Formula & Symmetry & Case & Functional & Remark & Result \\
\hline
Ba$_{2}$LaAg$_{5}$Se$_{6}$ & C2/m & conduction-band electrons & r2SCAN + SOC & - & thermoelectric power at 900 K and a carrier density of 1e+18 cm⁻³ -617 uV/K; thermoelectric power at 900 K and a carrier density of 1e+19 cm⁻³ -419 uV/K; thermoelectric power at 900 K and a carrier density of 1e+20 cm⁻³ -224 uV/K; thermoelectric power at 900 K and a carrier density of 1e+21 cm⁻³ -65 uV/K \\
K2TiO3 & Cmcm & holes & r2SCAN + SOC & - & thermoelectric power at 900 K and a carrier density of 1e+18 cm⁻³ 833 uV/K; thermoelectric power at 900 K and a carrier density of 1e+19 cm⁻³ 635 uV/K; thermoelectric power at 900 K and a carrier density of 1e+20 cm⁻³ 437 uV/K; thermoelectric power at 900 K and a carrier density of 1e+21 cm⁻³ 240 uV/K \\
KLi2BO3 & Pnma & holes & HSE06 + SOC & The holes are so heavy that they may hop rather than move in bands, which the calculation assumes & thermoelectric power at 900 K and a carrier density of 1e+18 cm⁻³ 835 uV/K; thermoelectric power at 900 K and a carrier density of 1e+19 cm⁻³ 636 uV/K; thermoelectric power at 900 K and a carrier density of 1e+20 cm⁻³ 438 uV/K; thermoelectric power at 900 K and a carrier density of 1e+21 cm⁻³ 236 uV/K \\
kesterite Ag$_{2}$ZnGeSe$_{4}$ & - & free holes & r2SCAN + SOC & The undoped crystal's own electrons and holes change the coefficient by 10 μV/K or more up to 10¹⁹ per cm³ at 900 K, and the second set's often at heavier doping and lower temperature too. Those values, of which some even have their sign reversed, hang on the gap, and on giving electrons and holes the same relaxation time. r2SCAN usually makes a gap too narrow. HSE06 gives these bands a gap of 1.23 eV & thermoelectric power at 900 K and a carrier density of 1e+18 cm⁻³ -2 uV/K; thermoelectric power at 900 K and a carrier density of 1e+19 cm⁻³ 485 uV/K; thermoelectric power at 900 K and a carrier density of 1e+20 cm⁻³ 319 uV/K; thermoelectric power at 900 K and a carrier density of 1e+21 cm⁻³ 154 uV/K \\
K2NiF4-type Ca$_{2}$SiO$_{4}$ & - & conduction-band electrons & r2SCAN + SOC & - & thermoelectric power at 900 K and a carrier density of 1e+18 cm⁻³ -578 uV/K; thermoelectric power at 900 K and a carrier density of 1e+19 cm⁻³ -380 uV/K; thermoelectric power at 900 K and a carrier density of 1e+20 cm⁻³ -192 uV/K; thermoelectric power at 900 K and a carrier density of 1e+21 cm⁻³ -57 uV/K \\
cubic TiP$_{2}$O$_{7}$ & Pa$\bar{3}$ & free holes & HSE06 + SOC & The holes are so heavy that they may hop rather than move in bands, which the calculation assumes & thermoelectric power at 900 K and a carrier density of 1e+18 cm⁻³ 869 uV/K; thermoelectric power at 900 K and a carrier density of 1e+19 cm⁻³ 671 uV/K; thermoelectric power at 900 K and a carrier density of 1e+20 cm⁻³ 472 uV/K; thermoelectric power at 900 K and a carrier density of 1e+21 cm⁻³ 274 uV/K \\
double perovskite Ca$_{3}$WO$_{6}$ & - & free holes & HSE06 + SOC & The holes are so heavy that they may hop rather than move in bands, which the calculation assumes & thermoelectric power at 900 K and a carrier density of 1e+18 cm⁻³ 860 uV/K; thermoelectric power at 900 K and a carrier density of 1e+19 cm⁻³ 662 uV/K; thermoelectric power at 900 K and a carrier density of 1e+20 cm⁻³ 464 uV/K; thermoelectric power at 900 K and a carrier density of 1e+21 cm⁻³ 264 uV/K \\
BiScO$_{3}$ & Pnma & conduction-band electrons & HSE06 + SOC & - & thermoelectric power at 900 K and a carrier density of 1e+18 cm⁻³ -779 uV/K; thermoelectric power at 900 K and a carrier density of 1e+19 cm⁻³ -580 uV/K; thermoelectric power at 900 K and a carrier density of 1e+20 cm⁻³ -382 uV/K; thermoelectric power at 900 K and a carrier density of 1e+21 cm⁻³ -187 uV/K \\
fluorite CdF2 & Fm-3m & electrons & HSE06 + SOC & - & thermoelectric power at 900 K and a carrier density of 1e+18 cm⁻³ -524 uV/K; thermoelectric power at 900 K and a carrier density of 1e+19 cm⁻³ -328 uV/K; thermoelectric power at 900 K and a carrier density of 1e+20 cm⁻³ -147 uV/K \\
Sc3TlC & Pm-3m & holes & HSE06 + SOC & - & thermoelectric power at 900 K and a carrier density of 1e+18 cm⁻³ 10 uV/K; thermoelectric power at 900 K and a carrier density of 1e+19 cm⁻³ 14 uV/K; thermoelectric power at 900 K and a carrier density of 1e+20 cm⁻³ 48 uV/K; thermoelectric power at 900 K and a carrier density of 1e+21 cm⁻³ 100 uV/K \\
Ga$_{2}$GeO$_{4}$ & Ama2 & conduction-band electrons & r2SCAN + SOC & - & thermoelectric power at 900 K and a carrier density of 1e+18 cm⁻³ -806 uV/K; thermoelectric power at 900 K and a carrier density of 1e+19 cm⁻³ -608 uV/K; thermoelectric power at 900 K and a carrier density of 1e+20 cm⁻³ -410 uV/K; thermoelectric power at 900 K and a carrier density of 1e+21 cm⁻³ -220 uV/K \\
K2HgO2 & I4/mmm & electrons & r2SCAN + SOC & - & thermoelectric power at 900 K and a carrier density of 1e+18 cm⁻³ -735 uV/K; thermoelectric power at 900 K and a carrier density of 1e+19 cm⁻³ -537 uV/K; thermoelectric power at 900 K and a carrier density of 1e+20 cm⁻³ -338 uV/K; thermoelectric power at 900 K and a carrier density of 1e+21 cm⁻³ -145 uV/K \\
AgTaS$_{3}$ & Cmcm & free holes & HSE06 + SOC & - & thermoelectric power at 900 K and a carrier density of 1e+18 cm⁻³ 92 uV/K; thermoelectric power at 900 K and a carrier density of 1e+19 cm⁻³ 279 uV/K; thermoelectric power at 900 K and a carrier density of 1e+20 cm⁻³ 180 uV/K; thermoelectric power at 900 K and a carrier density of 1e+21 cm⁻³ 70 uV/K \\
CaPt$_{3}$O$_{6}$ & Cmmm & conduction-band electrons & r2SCAN + SOC & The undoped crystal's own electrons and holes change the coefficient by 10 μV/K or more up to 10¹⁹ per cm³ at 300 K, up to 10²⁰ at 600 K and up to 10²¹ at 900 K, and the second set's often at heavier doping and lower temperature too. Those values, of which some even have their sign reversed, hang on the gap, and on giving electrons and holes the same relaxation time. r2SCAN usually makes a gap too narrow. HSE06 gives these bands a gap of 1.02 eV & thermoelectric power at 900 K and a carrier density of 1e+18 cm⁻³ 149 uV/K; thermoelectric power at 900 K and a carrier density of 1e+19 cm⁻³ 143 uV/K; thermoelectric power at 900 K and a carrier density of 1e+20 cm⁻³ 72 uV/K; thermoelectric power at 900 K and a carrier density of 1e+21 cm⁻³ -175 uV/K \\
InSb$_{2}$S$_{4}$F & C2/m & conduction-band electrons & r2SCAN + SOC & - & thermoelectric power at 900 K and a carrier density of 1e+18 cm⁻³ -586 uV/K; thermoelectric power at 900 K and a carrier density of 1e+19 cm⁻³ -389 uV/K; thermoelectric power at 900 K and a carrier density of 1e+20 cm⁻³ -203 uV/K; thermoelectric power at 900 K and a carrier density of 1e+21 cm⁻³ -74 uV/K \\
Zn$_{4}$B$_{6}$O$_{12}$Se & I$\bar{4}$3m & free holes & r2SCAN + SOC & - & thermoelectric power at 900 K and a carrier density of 1e+18 cm⁻³ 874 uV/K; thermoelectric power at 900 K and a carrier density of 1e+19 cm⁻³ 676 uV/K; thermoelectric power at 900 K and a carrier density of 1e+20 cm⁻³ 477 uV/K; thermoelectric power at 900 K and a carrier density of 1e+21 cm⁻³ 280 uV/K \\
BeZnGe$_{2}$As$_{4}$ & I$\bar{4}$2m & free holes & r2SCAN + SOC & The undoped crystal's own electrons and holes change the coefficient by 10 μV/K or more up to 10¹⁹ per cm³ at 300 K, up to 10²⁰ at 600 K and up to 10²⁰ at 900 K, and the second set's often at heavier doping and lower temperature too. Those values, of which some even have their sign reversed, hang on the gap, and on giving electrons and holes the same relaxation time. r2SCAN can close a real gap. HSE06 gives these bands a gap of 0.37 eV & thermoelectric power at 900 K and a carrier density of 1e+18 cm⁻³ -46 uV/K; thermoelectric power at 900 K and a carrier density of 1e+19 cm⁻³ -11 uV/K; thermoelectric power at 900 K and a carrier density of 1e+20 cm⁻³ 176 uV/K; thermoelectric power at 900 K and a carrier density of 1e+21 cm⁻³ 103 uV/K \\
Zn$_{2}$SiTe$_{4}$ & I$\bar{4}$2m & free holes & HSE06 + SOC & - & thermoelectric power at 900 K and a carrier density of 1e+18 cm⁻³ 670 uV/K; thermoelectric power at 900 K and a carrier density of 1e+19 cm⁻³ 473 uV/K; thermoelectric power at 900 K and a carrier density of 1e+20 cm⁻³ 279 uV/K; thermoelectric power at 900 K and a carrier density of 1e+21 cm⁻³ 115 uV/K \\
Sn$_{2}$S$_{3}$ & P2$_{1}$/m & free holes & HSE06 + SOC & - & thermoelectric power at 900 K and a carrier density of 1e+18 cm⁻³ 466 uV/K; thermoelectric power at 900 K and a carrier density of 1e+19 cm⁻³ 432 uV/K; thermoelectric power at 900 K and a carrier density of 1e+20 cm⁻³ 249 uV/K; thermoelectric power at 900 K and a carrier density of 1e+21 cm⁻³ 118 uV/K \\
Cd(CH$_{4}$N$_{2}$S)$_{2}$(SCN)$_{2}$·2H$_{2}$O & P$\bar{1}$ & conduction-band electrons & HSE06 + SOC & - & thermoelectric power at 900 K and a carrier density of 1e+18 cm⁻³ -737 uV/K; thermoelectric power at 900 K and a carrier density of 1e+19 cm⁻³ -538 uV/K; thermoelectric power at 900 K and a carrier density of 1e+20 cm⁻³ -339 uV/K; thermoelectric power at 900 K and a carrier density of 1e+21 cm⁻³ -133 uV/K \\
MgAlO(PO$_{4}$) & P2$_{1}$/c & free holes & HSE06 + SOC & The holes are so heavy that they may hop rather than move in bands, which the calculation assumes & thermoelectric power at 900 K and a carrier density of 1e+18 cm⁻³ 838 uV/K; thermoelectric power at 900 K and a carrier density of 1e+19 cm⁻³ 639 uV/K; thermoelectric power at 900 K and a carrier density of 1e+20 cm⁻³ 441 uV/K; thermoelectric power at 900 K and a carrier density of 1e+21 cm⁻³ 243 uV/K \\
Ba$_{2}$Ta$_{6}$O$_{15}$(TeO$_{3}$)$_{2}$ & C2/m & free holes & r2SCAN + SOC & - & thermoelectric power at 900 K and a carrier density of 1e+18 cm⁻³ 816 uV/K; thermoelectric power at 900 K and a carrier density of 1e+19 cm⁻³ 618 uV/K; thermoelectric power at 900 K and a carrier density of 1e+20 cm⁻³ 419 uV/K; thermoelectric power at 900 K and a carrier density of 1e+21 cm⁻³ 220 uV/K \\
BaLa$_{2}$In$_{2}$S$_{7}$ & Pbam & free holes & HSE06 + SOC & - & thermoelectric power at 900 K and a carrier density of 1e+18 cm⁻³ 725 uV/K; thermoelectric power at 900 K and a carrier density of 1e+19 cm⁻³ 527 uV/K; thermoelectric power at 900 K and a carrier density of 1e+20 cm⁻³ 333 uV/K; thermoelectric power at 900 K and a carrier density of 1e+21 cm⁻³ 159 uV/K \\
K$_{3}$HSe$_{2}$O$_{8}$ & C2/c & free holes & r2SCAN + SOC & The holes are so heavy that they may hop rather than move in bands, which the calculation assumes & thermoelectric power at 900 K and a carrier density of 1e+18 cm⁻³ 830 uV/K; thermoelectric power at 900 K and a carrier density of 1e+19 cm⁻³ 632 uV/K; thermoelectric power at 900 K and a carrier density of 1e+20 cm⁻³ 434 uV/K; thermoelectric power at 900 K and a carrier density of 1e+21 cm⁻³ 237 uV/K \\
InTeSe$_{3}$ & P2$_{1}$/m & conduction-band electrons & r2SCAN + SOC & The undoped crystal's own electrons and holes change the coefficient by 10 μV/K or more up to 10²⁰ per cm³ at 300 K, up to 10²⁰ at 600 K and up to 10²¹ at 900 K, and the second set's often at heavier doping and lower temperature too. Those values, of which some even have their sign reversed, hang on the overlap, and on giving electrons and holes the same relaxation time. r2SCAN can close a real gap. HSE06 gives these bands no gap & thermoelectric power at 900 K and a carrier density of 1e+18 cm⁻³ 18 uV/K; thermoelectric power at 900 K and a carrier density of 1e+19 cm⁻³ 18 uV/K; thermoelectric power at 900 K and a carrier density of 1e+20 cm⁻³ 14 uV/K; thermoelectric power at 900 K and a carrier density of 1e+21 cm⁻³ -16 uV/K \\
CsHgBr$_{3}$ & P3$_{1}$21 & conduction-band electrons & r2SCAN + SOC & - & thermoelectric power at 900 K and a carrier density of 1e+18 cm⁻³ -553 uV/K; thermoelectric power at 900 K and a carrier density of 1e+19 cm⁻³ -356 uV/K; thermoelectric power at 900 K and a carrier density of 1e+20 cm⁻³ -173 uV/K \\
Sr$_{2}$(CN$_{2}$)F$_{2}$ & P$\bar{3}$m1 & conduction-band electrons & r2SCAN + SOC & - & thermoelectric power at 900 K and a carrier density of 1e+18 cm⁻³ -579 uV/K; thermoelectric power at 900 K and a carrier density of 1e+19 cm⁻³ -381 uV/K; thermoelectric power at 900 K and a carrier density of 1e+20 cm⁻³ -194 uV/K; thermoelectric power at 900 K and a carrier density of 1e+21 cm⁻³ -57 uV/K \\
Ba$_{4}$SrAu$_{2}$O$_{8}$ & I4/mmm & free holes & HSE06 + SOC & - & thermoelectric power at 900 K and a carrier density of 1e+18 cm⁻³ 788 uV/K; thermoelectric power at 900 K and a carrier density of 1e+19 cm⁻³ 590 uV/K; thermoelectric power at 900 K and a carrier density of 1e+20 cm⁻³ 393 uV/K; thermoelectric power at 900 K and a carrier density of 1e+21 cm⁻³ 202 uV/K \\
SrMg$_{2}$WN$_{4}$ & Pmn2$_{1}$ & conduction-band electrons & HSE06 + SOC & - & thermoelectric power at 900 K and a carrier density of 1e+18 cm⁻³ -619 uV/K; thermoelectric power at 900 K and a carrier density of 1e+19 cm⁻³ -421 uV/K; thermoelectric power at 900 K and a carrier density of 1e+20 cm⁻³ -228 uV/K; thermoelectric power at 900 K and a carrier density of 1e+21 cm⁻³ -74 uV/K \\
Al$_{2}$TeS$_{2}$ & I4$_{1}$md & conduction-band electrons & r2SCAN + SOC & - & thermoelectric power at 900 K and a carrier density of 1e+18 cm⁻³ -713 uV/K; thermoelectric power at 900 K and a carrier density of 1e+19 cm⁻³ -515 uV/K; thermoelectric power at 900 K and a carrier density of 1e+20 cm⁻³ -322 uV/K; thermoelectric power at 900 K and a carrier density of 1e+21 cm⁻³ -146 uV/K \\
α-GaPO$_{4}$ & - & conduction-band electrons & r2SCAN + SOC & - & thermoelectric power at 900 K and a carrier density of 1e+18 cm⁻³ -548 uV/K; thermoelectric power at 900 K and a carrier density of 1e+19 cm⁻³ -351 uV/K; thermoelectric power at 900 K and a carrier density of 1e+20 cm⁻³ -166 uV/K \\
BaSrTe$_{2}$ & R$\bar{3}$m & free holes & HSE06 + SOC & - & thermoelectric power at 900 K and a carrier density of 1e+18 cm⁻³ 620 uV/K; thermoelectric power at 900 K and a carrier density of 1e+19 cm⁻³ 422 uV/K; thermoelectric power at 900 K and a carrier density of 1e+20 cm⁻³ 232 uV/K; thermoelectric power at 900 K and a carrier density of 1e+21 cm⁻³ 90 uV/K \\